First-principles data

formula, symmetry, system, functional, remark, Ti 2p core-level binding energy shift relative to substitutional Ti on the Zr site in charge state 0 [eV], "initial-state term of ΔEB(Ti 2p) (reference: Ti on the Zr site, defect charge 0) [eV]", final-state screening term in ΔEB(Ti 2p) relative to Ti_Zr(q = 0) [eV]
monoclinic ZrO2, P21/c, "Sr on Zr's site next to Ti on Zr's site, charge -2, atom: Ti with 6 O at 1.78 to 2.19 Å, part of the defect", r²SCAN ΔSCF, "such values missed their lab check, which had only other elements", -0.57, -0.83, 0.26